FeSi$_{2}$O$_{6}$ (No. 15), double counting: following, bands: pbesol, kelvin: 600
functional: PBEsol+DMFT at 600 K
magnetic-ion contribution to the states at the poorer edge of that gap: 48 %

ZnCr$_{2}$P$_{2}$O$_{8}$ (No. 15)
functional: PBEsol+DMFT at 600 K
magnetic-ion contribution to the states at the poorer edge of that gap: 81 %